Task: estimate the PW91 result for a (10-10) slab of w-boron nitride (6.6 Å thick).
Answer: electron affinity χ 1.39 eV
When BN (cubic, F-43m) is measured, the electron affinity is -0.3 eV.

Task: estimate the PBE result for the (001) surface of Sn2GeSi (C2/m) (22.5 Å film, hydrogen-capped).
Answer: electron affinity χ 4.27 eV

Q: What does PBEsol give for a (110) slab of CsTlClBr (P4mm) (6.9 Å thick)?
A: The electron affinity χ is 1.68 eV.

Q: What does HSE06@PBE give for a sheet of BiBr3 (C2/m) (1 layer)?
A: The electron affinity χ is 3.95 eV.

Q: What does PBE give for a sheet of ZrSn2Se3S3 (remark: doubtful)?
A: The electron affinity χ is 5.63 eV.

Q: What does rev-vdW-DF2 give for a 2D sheet of germanium telluride (GeTe) (Ibam) (2 ML)?
A: The electron affinity χ is 4.81 eV.
In the lab, GeTe (R3m) shows an electron affinity of 4.2 eV (2e+20 carriers per cm³, from Al-Al2O3-GeTe junction, tunnelling).

Q: What does vdW-DF-cx give for a sheet of In8I5Cl3 (remark: doubtful)?
A: The electron affinity χ is 2.91 eV.

Task: estimate the PBE result for the (110) surface of zinc-blende CdTe (F-43m) (9.4 Å film).
Answer: electron affinity χ 3.92 eV
As measured, CdTe (zinc blende, F-43m) has an electron affinity of 4.3 eV.

Q: What does PBE+D3(BJ) give for a (11-20) slab of ordered Ga0.5Al0.5Sb (R3m) (8.8 Å thick)?
A: The electron affinity χ is 3.97 eV.

Task: estimate the RPBE result for a (110) slab of ordered Ge0.5Si0.5O2 (I4_1md) (6.5 Å thick).
Answer: electron affinity χ 5.76 eV

Task: estimate the PW91 result for a (11-20) slab of ordered Ga0.6Al0.4Sb (~9 Å thick ({110} of the parent cubic lattice), outermost Sb replaced by Bi).
Answer: electron affinity χ 3.51 eV

Q: What does PBE give for a (110) slab of zircon gadolinium vanadate (7.7 Å thick)?
A: The electron affinity χ is 4.72 eV.

Q: What does r2SCAN give for the (110) surface of cubic BAs (F-43m) (15.3 Å film)?
A: The electron affinity χ is 4.75 eV.

Q: What does PBEsol+D3 give for the (10-10) surface of 4H-SiC (P63mc) (5.3 Å film, hydrogen-capped)?
A: The electron affinity χ is 2.05 eV.

Q: What does PBE give for the (100) surface of orthorhombic ZnGeN2 (Pna21) (13.8 Å film)?
A: The electron affinity χ is 4.46 eV.

Task: estimate the PBE result for the (100) surface of In3AsSb2 (I-4m2) (4.6 Å film).
Answer: electron affinity χ 3.94 eV